DFT results

formula & space group & theory & result \\
\hline
P3N3Br8 & Cm & r²SCAN+D4 & cell volume per atom 29.0 Å³ per atom \\
BaAgAs & P-6m2 & DFT-HSE06 & formation enthalpy -0.89 eV per atom \\
LiVAs & P4/nmm & DFT-PBEsol & cell volume per atom 15.1 Å³ per atom \\
orthorhombic CoTe2 & - & DFT-PBE & maximum atomic magnetic moment μ_max 0.37 μB; net magnetization 0.07 T; magnitude of the spin polarisation P at the Fermi energy 12 %; FM stabilisation energy against the most favourable competing order 3 meV per magnetic atom \\